Computed values

formula	symmetry	case	functional	d_NN(Cl–Ga) at q = 0 [Å]	displacement of Cl from the lattice site in charge state 0 [Å]
ordered Ga₀.₈₇₅Al₀.₁₂₅As	F4̄3m	Cl atom occupying an As lattice site (Cl_As), ordered alloy, 16e site, 4 Ga neighbours at a mean 2.46 Å	HSE06	2.41	0.97